Simulation summary

At the r²SCAN+U+rVV10 level, PbMn2Br6 [C2/m, monoclinic] shows an atomic volume of 29.9 Å³/atom.